reaction Ru(C2H5)Cp(CO)2* → Ru(C2H5)Cp(CO)* + CO* on Ru(0001) precovered with 1.9 (Cp) per nm², 1.59 nm² surface supercell; harmonic transition-state theory on r2SCAN+rVV10//rev-vdW-DF2 (remark: the same calculation in rev-vdW-DF2 missed its lab check on clean surfaces' barriers; may be too fast, as any rise to the separated fragments isn't counted); log10 of the forward rate coefficient in s⁻¹ at 200 °C 11.7; log10 of the forward rate coefficient in s⁻¹ at 300 °C 12.0; log10 of the forward rate coefficient in s⁻¹ at 400 °C 12.2; log10 γ (reaction probability per gas-phase collision with the surface, no blocking by the layer, 300 °C) 0.0